Calculated properties

| Crystal | Space group | Case | Theory | Remark | Result | observed |
|---|---|---|---|---|---|---|
| monoclinic Al<sub>4</sub>RuOs | C2/m, no. 12 | strained +1.2% in shear between [010] and [100] | PBEsol | - | calculated E<sub>gap</sub> 0.00 eV | - |
| Ge2Sb2Se5 | Cm | - | rev-vdW-DF2 | - | atomic volume 27.2 A^3/atom | - |
| tetragonal VZrN<sub>2</sub> | P4/mmm, no. 123 | fixed ZrTiN<sub>2</sub> cell | PBE | - | longitudinal sound speed in the polycrystalline material 7.804 km/s; polycrystalline shear wave velocity 4.565 km/s; Debye temperature from elastic constants 677.2 K | - |
| tetragonal TiLaO<sub>2</sub>S | P4/mmm, no. 123 | - | SevenNet-0 (machine-learned potential) | - | G<sub>VRH</sub> 53.98 GPa; Young's modulus E in the Hill approximation 143.8 GPa; C11 280.4 GPa; C12 159.9 GPa; C13 61.40 GPa; C33 208.7 GPa | - |
| wurtzite BAs | P6<sub>3</sub>mc, no. 186 | - | PBE | - | ΔE<sub>f</sub> -0.02 eV per atom | - |
| cubic TlI | Fm-3m, no. 225 | under biaxial strain of +0.5% in the (001) plane | r2SCAN | - | mean electronic dielectric constant ε<sub>∞</sub> 5.040 | unstrained TlI (Cmcm): electronic permittivity 7.7 (square of refractive index, labelled sodium D line) |
| tetragonal NbAlO<sub>4</sub> | P-4m2, no. 115 | - | WC | doubtful | reciprocal of the direction-averaged inverse hole effective mass 1.032 m_e | - |
| cubic SnNiRhMn | F-43m, no. 216 | at 20 GPa | SevenNet-0 (machine-learned potential) | - | atomic volume 13.4 A^3/atom | - |
| rhombohedral TaPb<sub>2</sub>LuO<sub>6</sub> | R3, no. 146 | fixed LaPb<sub>2</sub>TaO<sub>6</sub> cell | PBE | - | mean distance to the closest neighbouring atom 2.142 angstrom; mean Lu-site bond distance (CN = 6) 2.280 angstrom | - |
| cubic TiBaLiH<sub>6</sub> | F-43m, no. 216 | - | PBE | - | ρ 2.668 g/cm³; mean distance to the closest neighbouring atom 2.006 angstrom; lattice parameter a 7.902 angstrom; mean Ba-site bond distance (CN = 12) 2.795 angstrom | - |
| monoclinic NbLuO<sub>4</sub> | P2/c, no. 13 | under biaxial strain of -0.75% in the (001) plane | HSE06@PBE | - | calculated lowest direct band-gap energy E<sub>dir</sub> 5.683 eV | - |
| orthorhombic FeMoB<sub>2</sub> | Pmc2<sub>1</sub>, no. 26 | under biaxial strain of +1% in the (100) plane | PBEsol | - | atomic volume 9.2 A^3/atom | - |